First-principles data

CdN4Sn2Zn [Pmn21]
functional: r2SCAN meta-GGA
volume: 14.5 Å3/atom

N4O3Si3Y2 melilite
functional: r2SCAN meta-GGA
net magnetic moment μ: 0.00 μB per atom

Na3LiO2 [P-1]
functional: LAK
calculated Eg: 2.72 eV

I9In4K3Na2 [I4/mmm]
functional: r2SCAN+rVV10
E_form: -1.08 eV/atom

Al3N4Sc(1 0 0) surface [Amm2]
functional: r2SCAN meta-GGA
remark: from the mean of two faces 2.0 eV apart
CBM depth below vacuum (semi-local functional): 1.84 eV
semilocal ionisation potential IP = E_vac − EV: 5.25 eV

Li2HgSn2F12 [R-3]
functional: r2SCAN+rVV10
bulk modulus B: 56 GPa

BiRbS2 [R-3m], neutral vacancy on the S sublattice, S-rich regime
functional: r2SCAN+rVV10
ΔEf: 2.51 eV

Bi2NiO4 [P4/ncc]
functional: HSE06 hybrid DFT
calculated Eg: 2.22 eV

Ba5Au6 [Cmmm], (010) surface
functional: r2SCAN meta-GGA
surface formation energy: 0.35 J/m^2

WO3 [P213]
functional: r2SCAN+U
E_form: -2.17 eV/atom
measured: WO3 (monoclinic, P21/c): formation enthalpy = -842.7 kJ/mol (298 K)

Al2CuSc(2 1 0) surface [Fm-3m]
functional: r2SCAN meta-GGA
remark: perhaps lowered by a distortion
surface formation energy: 0.91 J/m^2

CaO3S [P-3], N dopant on an O site
functional: r2SCAN, against HSE06's band edges
depth of the deepest N level: 1.01 eV
defect acceptor level above the valence band edge: 1.01 eV

BaMoS4 [I41/a], (001) surface
functional: r2SCAN+rVV10
semilocal ionisation potential IP = E_vac − EV: 5.89 eV
CBM depth below vacuum (semi-local functional): 4.71 eV

Al5Mo7N14 [Cmcm]
functional: r2SCAN meta-GGA
volume: 9.6 Å3/atom

CaN2Ta(10-14) surface [R-3m]
functional: r2SCAN meta-GGA
work function Φ: 1.86 eV

LuNb3O6 [P-62m]
functional: r2SCAN meta-GGA
E_form: -2.97 eV/atom

Al4AsP3 [Pmn21]
functional: r2SCAN meta-GGA
shear modulus μ: 48 GPa
elastic modulus: 122 GPa

CoPPt [Pnma]
functional: r2SCAN meta-GGA
bulk modulus B: 158 GPa

BGe2Ni10Te3(0 0 1) surface [Amm2]
functional: r2SCAN meta-GGA
surface formation energy: 0.05 J/m^2

TmPS [Pnma]
functional: r2SCAN+rVV10
remark: 4f moments left out
net magnetic moment μ: 0.00 μB per atom

Al5As5Be2Te5Zn3 [P-4]
functional: r2SCAN meta-GGA
E_form: -0.54 eV/atom

hexagonal Al2CaO4
functional: HSE06 hybrid DFT
calculated smallest direct band-gap energy Eg,dir: 5.99 eV

Mg2S4Sn [Pnma]
functional: r2SCAN meta-GGA
E_form: -1.16 eV/atom

NiHf2S4 [P-3m1]
functional: HSE06 with spin-orbit coupling
Eg,dir − Eg (HSE06+SOC): 0.00 eV
HSE06 band gap reduction due to spin-orbit coupling: 0.01 eV